| crystal | space group | system | method | remark | surface energy per unit area [J/m²] |
|---|---|---|---|---|---|
| NbTi2SiC4(11-20) surface | P3m1 | 6.5 Å thick film | optB88-vdW | doubtful: it includes the strain energy of another functional's geometry | 2.07 |
| Ba6NiCu(10-10) surface | P-31c | 13.2 Å thick film | BLYP | doubtful: it includes the strain energy of another functional's geometry | 0.37 |
| SrMgAu5(100) surface | I-4m2 | 7.1 Å thick film | HSE06 | doubtful: it includes the strain energy of another functional's geometry | 0.88 |
| Ag3Cu2(110) surface | I4/mmm | 5.9 Å thick film | MACE-MPA-0 (machine-learned potential) | - | 0.92 |
| SnHg3Se4(100) surface | I-42m | 12.5 Å thick film | r²SCAN | - | 0.19 |
| BaSnNb2O8(100) surface | C2/m | 4.5 Å thick film | vdW-DF3-opt2 | doubtful: it includes the strain energy of another functional's geometry | 1.52 |
| Y2ScZn(110) surface | P4mm | 7.3 Å thick film | WC | doubtful: it includes the strain energy of another functional's geometry | 1.25 |
| Ag3Al7 | C2/m | (110) surface, 5.8 Å film | r²SCAN | - | 0.76 |
| MgCuP(10-10) surface | P6_3mc | 10.2 Å thick film | PET-MAD-S 1.6+D3(BJ) (machine-learned potential) | doubtful: the cells may differ in a second way, such as a distortion that only some of them made, so their differences needn't come from the stated change | 1.40 |
| HfVO4(100) surface | C2/m | 18.1 Å thick film | r²SCAN | - | 1.11 |
| ScZr2Zn3(110) surface | P4/mmm | 9.3 Å thick film | HSE06 | doubtful: it includes the strain energy of another functional's geometry | 1.71 |
| Pu2Ni2Sn | P4/mbm | (100) surface, 10.5 Å film | PBEsol | not the ground state | 1.50 |